Calculated properties

Task: estimate the GGA-PBE result for LuAl3O6 [R3] (+0.8% axial strain in the [1-100] direction).
Answer: mean lateral strain ε_lat -0.234 %

Task: estimate the GGA-PBEsol result for In2AlN3 [P-3m1] (-1.2% axial strain in the [11-20] direction).
Answer: mean lateral strain ε_lat 0.330 %

Task: estimate the GGA-PBEsol result for wurtzite silicon carbide (-1.2% axial strain in the [1-100] direction).
Answer: mean lateral strain ε_lat 0.180 %

Task: estimate the GGA-PBEsol result for Li2Mg4CoAu [R-3m] (+1.2% axial strain in the [0001] direction).
Answer: mean lateral strain ε_lat -0.212 %

Task: estimate the GGA-PBE result for D022-TiGa3 [I4/mmm] (-1% axial strain in the [110] direction).
Answer: mean lateral strain ε_lat 0.138 %

Task: estimate the GGA-PBEsol result for BaLiAgGeSe4 [I-4] (+1% axial strain in the [001] direction).
Answer: mean lateral strain ε_lat -0.251 %

Task: estimate the LDA result for hexagonal Mg2Ni (-2% axial strain in the [0001] direction).
Answer: mean lateral strain ε_lat 0.480 %

Task: estimate the PBE+D3(BJ) result for WMoS3Se [P3m1] (-2.4% axial strain in the [0001] direction).
Answer: mean lateral strain ε_lat 0.123 %

Q: What does GGA-PBE give for ZrSiC2 [P3m1] (+2% uniaxial strain along [1-100])?
A: The mean lateral strain ε_lat is -0.464 %.

Q: What does GGA-PBEsol give for HfZrTiN3 [P3m1] (+2.4% axial strain in the [11-20] direction)?
A: The mean lateral strain ε_lat is -0.616 %.

Q: What does GGA-PBEsol give for HgZnTe2 [P3m1] (+0.5% uniaxial strain along [0001])?
A: The mean lateral strain ε_lat is -0.135 %.

Task: estimate the PBE+D3(BJ) result for Tl2Ga2Se3Te [P3m1] (-1.2% axial strain in the [11-20] direction).
Answer: mean lateral strain ε_lat 0.367 %

Task: estimate the GGA-PBEsol result for Cu2AsBr [P3m1] (-3% axial strain in the [11-20] direction).
Answer: mean lateral strain ε_lat 1.209 %

Task: estimate the r²SCAN result for Ca2SrP2O8 [R-3m] (+3.6% uniaxial strain along [0001]).
Answer: mean lateral strain ε_lat -0.852 %

Q: What does GGA-PBE give for silicon-XII (+1% axial strain in the [0001] direction)?
A: The mean lateral strain ε_lat is -0.177 %.

Q: What does GGA-PBE give for Li2TaNbO6 [R-3] (+0.75% axial strain in the [0001] direction)?
A: The mean lateral strain ε_lat is -0.230 %.